Compound; Space group; Functional; Atomic volume [Å³/atom]
RhCo5Ni2; Pmmn, no. 59; PET-OMat-S (machine-learned potential); 11.3
Ti6NO2; P-31m, no. 162; r²SCAN+D3(BJ); 11.9
Rb3RhCl6; P-3m1, no. 164; HSE06; 36.1
V2PdAg; C2/m, no. 12; r²SCAN; 14.4
V3Cr2Ru; P4/mmm, no. 123; PET-OMat-S (machine-learned potential); 12.8
BaPtGa; P213; PBEsol; 26.3
Sr2WO5; C2, no. 5; r²SCAN; 17.4
ScAlSe2Te; Imm2; HISS; 25.4
Sn2SiGe4C; Pm, no. 6; PET-OMat-S (machine-learned potential); 22.8
Hf4Zr2MnZn5; Cm, no. 8; SevenNet-0 (machine-learned potential); 17.9
PdRh4Pt3Ag4; Cm, no. 8; BEEF-vdW; 16.0
TiNbMn4; P-3m1, no. 164; MACE-MPA-0 (machine-learned potential); 12.9